1. beta-tungsten diphosphide, Ge substituting for P (Ge<sub>P</sub>) (4-fold site), 1 in 24: PW91 (remark: doubtful: it includes the strain energy of another functional's geometry) ΔE<sub>sub</sub> 0.97 eV
2. cubic silicon (space group Ia-3), neutral lattice vacancy (V<sub>Si</sub>), 32-atom cell, from the pure elements: spline MEAM (force field) E<sub>form</sub> 2.22 eV; vs observed: Si (Fd-3m): vacancy formation energy 4 eV (high-purity bulk, sealed in hydrogen atmosphere)
3. monoclinic ordered Ba<sub>0.5</sub>Sr<sub>0.5</sub>TiO<sub>3</sub> (space group Cm), P substituting for O (P<sub>O</sub>) (site 3 of 4), 16.7% P: PBEsol cell length a 7.364 Å, unit cell dimension b 8.594 Å, lattice constant c 4.979 Å, mean distance between the dopant and its 2 nearest neighbours 2.458 Å, relative change in volume per atom 27.87 %
4. AlBP2 (space group Cm), (010) surface, 8.3 Å film: WC (remark: doubtful: it includes the strain energy of another functional's geometry) surface formation energy 0.82 J m⁻²